harmonic transition-state theory on r2SCAN+rVV10//rev-vdW-DF2 predicts that the reaction Hf(N(CH3)2)4* + H* → Hf(N(CH3)2)3* + HN(CH3)2* on Hf/N-terminated HfN(100) (remark: the same calculation in rev-vdW-DF2 missed its lab check on barriers; the saddle is only one stage's, and another may be higher; DFT didn't follow the whole path) has a log10 of the backward rate constant in site⁻¹ s⁻¹ at 300 °C and unit coverages of 0.0.
harmonic transition-state theory on optB88-vdW//rev-vdW-DF2 gives the reaction dmap* → CH3N(CH3)CH2C(CH3)O* + H* on Ni-terminated δ-Ni2Si(100) (axes b < a < c) precovered with 15.3 Si per nm² (1.05 nm² cell, dmap: 1-dimethylamino-2-propoxide) (remark: the same calculation in rev-vdW-DF2 missed its lab check on clean surfaces' barriers; the surface itself rearranges; a structure isn't fully relaxed) a log10 of the backward rate constant in site⁻¹ s⁻¹ at 300 °C and unit coverages of -3.3.
harmonic transition-state theory on rev-vdW-DF2 gives the reaction Rh(PF3)* → Rh* + PF3* on Rh(111) precovered with 6.0 P per nm² (1.01 nm² cell) (remark: this method missed its lab check on clean surfaces' barriers; the surface itself rearranges; the barrier may be too high, as the path starts above the reactants' lowest state) a log10 of the backward rate constant in site⁻¹ s⁻¹ at 300 °C and unit coverages of 4.6.
harmonic transition-state theory on rev-vdW-DF2 predicts that the elementary step Si2H6* → 2 SiH3* over Ru(0001) in the presence of 2.5 coadsorbed acac ligands per nm² (1.59 nm² cell, acac: acetylacetonate) (remark: this method missed its lab check on clean surfaces' barriers) has a log10 of the backward rate constant in site⁻¹ s⁻¹ at 300 °C and unit coverages of 5.5.
harmonic transition-state theory on optB88-vdW//rev-vdW-DF2 gives the reaction MoBr4* + SiI3* → MoBr3* + SiBrI3* on Si-terminated hexagonal MoSi2(10-11) (remark: the same calculation in rev-vdW-DF2 missed its lab check on barriers; the surface itself rearranges; close to its periodic image, so may depend on the cell's size; the path's real top is probably higher; only an estimate, as no saddle converged; further bonds break past the saddle) a log10 of the backward rate constant in site⁻¹ s⁻¹ at 300 °C and unit coverages of 11.1.
harmonic transition-state theory on optB88-vdW//rev-vdW-DF2 gives the ALD surface step NH3* + I* → NH2* + HI* on Mo(321) with 6.3 nm⁻² of preadsorbed I (simulation cell of 1.11 nm² in the surface plane) (remark: the same calculation in rev-vdW-DF2 missed its lab check on clean surfaces' barriers; an adsorbed state may be short-lived) a log10 of the backward rate constant in site⁻¹ s⁻¹ at 300 °C and unit coverages of 5.4.
harmonic transition-state theory on rev-vdW-DF2 gives the H-loss step SiH3I* → SiH2I* + H* on the ScSi(010) slab (Sc/Si-terminated, bulk cell edges c < a < b) (remark: this method missed its lab check on barriers; a bond is so stretched that an adsorbate may be little more than its pieces; the path may rise further; the barrier may be far too high, as the path may not begin at the reactant's lowest pose; it probably has a faster way to split; only an estimate, as no saddle converged) a log10 of the backward rate constant in site⁻¹ s⁻¹ at 300 °C and unit coverages of -3.2.
harmonic transition-state theory on optB88-vdW//rev-vdW-DF2 gives decomposition of adsorbed CHC to adsorbed CH and adsorbed atomic carbon on Si/Ti-terminated Ti5Si3(0001) (remark: the same calculation in rev-vdW-DF2 missed its lab check on barriers; the program warned about an electronic state; an adsorbed atom has sunk below the surface) a log10 of the backward rate constant in site⁻¹ s⁻¹ at 300 °C and unit coverages of -21.5.
harmonic transition-state theory on rev-vdW-DF2 predicts that HI(ads) → H(ads) + I(ads) on Al3Ta(110) (Al termination) with 6.5 I nm⁻² preadsorbed (simulation cell of 1.4 nm² in the surface plane) (remark: this method missed its lab check on clean surfaces' barriers; the surface itself rearranges; the layer rearranges into a lower form than its reference; the layer rearranges into a higher form than its reference, and a lower one may exist; an adsorbed state may be short-lived; the layer has a lower arrangement that the search missed; the products may have a lower form, or attract) has a log10 of the backward rate constant in site⁻¹ s⁻¹ at 300 °C and unit coverages of 5.4.
harmonic transition-state theory on RPBE//rev-vdW-DF2 predicts that the reaction Si3H8* → SiH3SiH2* + SiH3* on Ni/Si-terminated NiSi(111) precovered with 1.9 dmap per nm² (1.54 nm² cell, dmap: 1-dimethylamino-2-propoxide) (remark: the layer has a lower arrangement that the search missed; getting through the layer probably has a higher barrier; only an estimate, as no saddle converged) has a log10 of the backward rate constant in site⁻¹ s⁻¹ at 300 °C and unit coverages of -7.2 and a log10 of the reactive sticking coefficient at 300 °C, neglecting site blocking by the layer of -20.8.
harmonic transition-state theory on r2SCAN+rVV10//rev-vdW-DF2 predicts that the reaction TaH2(NH2)Cp2* → TaH(NH2)Cp2* + H* on N-terminated ε-TaN(10-11) (remark: the same calculation in rev-vdW-DF2 missed its lab check on barriers; an adsorbate's ring lies on the surface, and has nearly left its metal; an H atom lies under the surface at this top, so a lower path may exist) has a log10 of the backward rate constant in site⁻¹ s⁻¹ at 300 °C and unit coverages of -0.3.
harmonic transition-state theory on r2SCAN+rVV10//rev-vdW-DF2 gives SiH3Cl* → SiH2Cl* + H* on Cl-precovered, Si-terminated tetragonal WSi2(112) (8.0 Cl/nm²) (simulation cell of 1.24 nm² in the surface plane) (remark: the same calculation in rev-vdW-DF2 missed its lab check on clean surfaces' barriers; the surface itself rearranges; the layer rearranges into a lower form than its reference; the layer rearranges into a higher form than its reference, and a lower one may exist; the layer has a lower arrangement that the search missed; may include a further rebuilding of the surface) a log10 of the backward rate constant in site⁻¹ s⁻¹ at 300 °C and unit coverages of -0.7.
harmonic transition-state theory on rev-vdW-DF2 gives the reaction H2* + I* → HI* + H* on Al-terminated Al3Ti(110) precovered with 6.4 I per nm² (simulation cell of 1.4 nm² in the surface plane) (remark: this method missed its lab check on clean surfaces' barriers; the layer has a lower arrangement that the search missed; the surface itself rearranges; may be too fast, as any rise to the separated fragments isn't counted; a reactant or product has no intact minimum) a log10 of the backward rate constant in site⁻¹ s⁻¹ at 300 °C and unit coverages of 5.9.
harmonic transition-state theory on RPBE//rev-vdW-DF2 gives the reaction CoCl2* → CoCl* + Cl* on Al/Co-terminated CoAl(110) precovered with 6.6 CH3 per nm² (0.91 nm² cell) a log10 of the backward rate constant in site⁻¹ s⁻¹ at 300 °C and unit coverages of 10.3 and a log10 of the reactive sticking coefficient at 300 °C, neglecting site blocking by the layer of -5.7.
harmonic transition-state theory on RPBE//rev-vdW-DF2 gives the reaction Al(hfac)I2* → AlI2* + hfac* on Al/Cu-terminated θ-CuAl2(101) (hfac: hexafluoroacetylacetonate) (remark: the surface itself rearranges; DFT didn't follow the whole path) a log10 of the backward rate constant in site⁻¹ s⁻¹ at 300 °C and unit coverages of 12.6.
harmonic transition-state theory on optB88-vdW//rev-vdW-DF2 gives the reaction SiH2Cl2* → SiH2Cl* + Cl* on Si-terminated C54-TiSi2(111) precovered with 10.3 CH3 per nm² (1.36 nm² cell) (remark: the same calculation in rev-vdW-DF2 missed its lab check on clean surfaces' barriers; the surface itself rearranges; the layer rearranges into a higher form than its reference, and a lower one may exist; an adsorbed state may be short-lived; the layer has a lower arrangement that the search missed; the layer rearranges into a lower form than its reference; may include a further rebuilding of the surface; the barrier may be too low, as DFT didn't follow the whole path; may be too fast, as any rise to the separated fragments isn't counted) a log10 of the backward rate constant in site⁻¹ s⁻¹ at 300 °C and unit coverages of 3.2.
harmonic transition-state theory on optB88-vdW//rev-vdW-DF2 gives the reaction Al(CH3CH(CH2)CH3)2(iPr-amd)* → Al(CH3CH(CH2)CH3)2* + iPr-amd* on Al/Cu-terminated η2-CuAl(001) (axes b < c < a) (iPr-amd: N,N'-diisopropylacetamidinate) (remark: the same calculation in rev-vdW-DF2 missed its lab check on barriers; no saddle, as the path falls straight to the products) a log10 of the backward rate constant in site⁻¹ s⁻¹ at 300 °C and unit coverages of 7.0 and a log10 of the reactive sticking coefficient at 300 °C of 0.0.
harmonic transition-state theory on RPBE//rev-vdW-DF2 gives the reaction Al(C2H5)2(EtCp)* → Al(C2H5)2* + (EtCp)* on Al-terminated Ni2Al3(10-11) a log10 of the backward rate constant in site⁻¹ s⁻¹ at 300 °C and unit coverages of 8.6 and a log10 of the reactive sticking coefficient at 300 °C of -1.7.
harmonic transition-state theory on optB88-vdW//rev-vdW-DF2 gives SiH2Cl2* → SiH2Cl* + Cl* on Co/Si-terminated CoSi(100) with 1.9 (EtCp) per nm² already adsorbed (simulation cell of 1.56 nm² in the surface plane) (remark: the same calculation in rev-vdW-DF2 missed its lab check on clean surfaces' barriers; the barrier may be too high, as the path starts above the reactants' lowest state) a log10 of the backward rate constant in site⁻¹ s⁻¹ at 300 °C and unit coverages of 6.1 and a log10 of the reactive sticking coefficient at 300 °C, neglecting site blocking by the layer of 0.0.
harmonic transition-state theory on rev-vdW-DF2 predicts that Si2H6* dissociation into SiH3SiH2* and H* on Si-terminated TaSi2(10-12) with 7.9 preadsorbed Br atoms per nm² (simulation cell of 1.53 nm² in the surface plane) (remark: this method missed its lab check on clean surfaces' barriers; the surface itself rearranges; an adsorbed state may be short-lived; the layer has a lower arrangement that the search missed; the saddle has no imaginary mode on a rigid slab; the layer rearranges into a higher form than its reference, and a lower one may exist; may include a further rebuilding of the surface; DFT didn't follow the whole path) has a log10 of the backward rate constant in site⁻¹ s⁻¹ at 300 °C and unit coverages of 8.7.
harmonic transition-state theory on r2SCAN+rVV10//rev-vdW-DF2 gives the reaction HCl* → Cl* + H* on Si-terminated CoSi2(111) precovered with 5.4 N per nm² (1.12 nm² cell) (remark: the same calculation in rev-vdW-DF2 missed its lab check on clean surfaces' barriers; the surface itself rearranges; the layer rearranges into a lower form than its reference; counts from the reactant's rearranged layer; may include a further rebuilding of the surface; the layer is metastable) a log10 of the backward rate constant in site⁻¹ s⁻¹ at 300 °C and unit coverages of 1.8.
harmonic transition-state theory on optB88-vdW//rev-vdW-DF2 predicts that HCl* → Cl* + H* on RhAl(110) (Al/Rh-terminated) with 8.9 O/nm² preadsorbed (simulation cell of 1.01 nm² in the surface plane) (remark: the same calculation in rev-vdW-DF2 missed its lab check on clean surfaces' barriers; the surface itself rearranges; the saddle has no imaginary mode on a rigid slab; may include a further rebuilding of the surface) has a log10 of the backward rate constant in site⁻¹ s⁻¹ at 300 °C and unit coverages of 2.1.
harmonic transition-state theory on rev-vdW-DF2 gives the reaction hfac* + NH3* → Hhfac* + NH2* on Ir(100) (Hhfac: hexafluoroacetylacetone (enol), hfac: hexafluoroacetylacetonate) (remark: this method missed its lab check on barriers) a log10 of the backward rate constant in site⁻¹ s⁻¹ at 300 °C and unit coverages of 4.1.
harmonic transition-state theory on r2SCAN+rVV10//rev-vdW-DF2 gives the reaction ZrCp2Cl2* + AlCl3* → ZrCp2Cl* + AlCl4* on Al-terminated D023-ZrAl3(110) (remark: the same calculation in rev-vdW-DF2 missed its lab check on barriers; only an estimate, as no saddle converged; further bonds break past the saddle) a log10 of the backward rate constant in site⁻¹ s⁻¹ at 300 °C and unit coverages of 8.7.
harmonic transition-state theory on optB88-vdW//rev-vdW-DF2 predicts that the reaction SiH3Cl* → SiH3* + Cl* on Si-terminated NbSi2(10-12) precovered with 3.9 N(CH3)2 per nm² (simulation cell of 1.53 nm² in the surface plane) (remark: the same calculation in rev-vdW-DF2 missed its lab check on clean surfaces' barriers; the surface itself rearranges; the layer rearranges into a higher form than its reference, and a lower one may exist; only an estimate, as no saddle converged) has a log10 of the backward rate constant in site⁻¹ s⁻¹ at 300 °C and unit coverages of 3.3.
harmonic transition-state theory on rev-vdW-DF2 gives the reaction MoO2Cl2* + Si* → MoO2Cl* + SiCl* on Si-terminated Mo3Si(110) precovered with 11.8 O per nm² (1.35 nm² cell) (remark: this method missed its lab check on clean surfaces' barriers; the surface itself rearranges; the layer rearranges into a higher form than its reference, and a lower one may exist; an adsorbed state may be short-lived; the layer has a lower arrangement that the search missed; the barrier may be too high, as the path starts above the reactants' lowest state) a log10 of the backward rate constant in site⁻¹ s⁻¹ at 300 °C and unit coverages of -27.1.
harmonic transition-state theory on rev-vdW-DF2 predicts that the reaction RuCl* → Ru* + Cl* on Ru/Si-terminated CsCl-type RuSi(110) precovered with 14.4 Si per nm² (0.97 nm² cell) (remark: this method missed its lab check on clean surfaces' barriers; the surface itself rearranges) has a log10 of the backward rate constant in site⁻¹ s⁻¹ at 300 °C and unit coverages of 9.5.
harmonic transition-state theory on rev-vdW-DF2 predicts that the reaction Co(CO)2(NO)* → Co(CO)2* + NO* on Co(0001) (remark: this method missed its lab check on barriers) has a log10 of the backward rate constant in site⁻¹ s⁻¹ at 300 °C and unit coverages of 10.6.
harmonic transition-state theory on rev-vdW-DF2 gives the reaction Ti(NH3)CpCl3* → TiCpCl3* + NH3* on N/Ti-terminated TiN(100) (remark: this method missed its lab check on barriers; an adsorbed state has a lower form, perhaps behind a barrier) a log10 of the backward rate constant in site⁻¹ s⁻¹ at 300 °C and unit coverages of 9.4.
harmonic transition-state theory on r2SCAN+rVV10//rev-vdW-DF2 predicts that the reaction SiH3CH3* → SiH2CH3* + H* on Si-terminated NiSi2(111) precovered with 1.7 PF3 per nm² (simulation cell of 1.15 nm² in the surface plane) (remark: the same calculation in rev-vdW-DF2 missed its lab check on clean surfaces' barriers; an adsorbed state may be short-lived) has a log10 of the backward rate constant in site⁻¹ s⁻¹ at 300 °C and unit coverages of -2.3.
harmonic transition-state theory on optB88-vdW//rev-vdW-DF2 gives CH2CHCH2(ads) → CH2CHCH(ads) + H(ads) on RhSi(011) (MnP structure, b < a < c), Si termination, Si precoverage 10.1 nm⁻² (simulation cell of 1.58 nm² in the surface plane) (remark: the same calculation in rev-vdW-DF2 missed its lab check on clean surfaces' barriers; the surface itself rearranges; the search may have missed a lower arrangement of the layer) a log10 of the backward rate constant in site⁻¹ s⁻¹ at 300 °C and unit coverages of -5.3.
harmonic transition-state theory on optB88-vdW//rev-vdW-DF2 predicts that MoN(PF3)3* dissociation to MoN(PF3)2* + PF3* on β-Mo2N(001) (Mo/N termination) (remark: the same calculation in rev-vdW-DF2 missed its lab check on barriers) has a log10 of the backward rate constant in site⁻¹ s⁻¹ at 300 °C and unit coverages of 6.5.